Simulation summary

Crystal	Space group	Theory	V/N [Å³ per atom]
cubic MoNb₂Ru	#225	DFT (r2SCAN)	16.2
Suzuki-type Br₈Li₆Mg	#225	r2SCAN+rVV10	21.5
rhombohedral Ba₃Mn₂O₉Ru	#160	r2SCAN+U	13.4
V12O29	C2/m	r2SCAN+U	11.8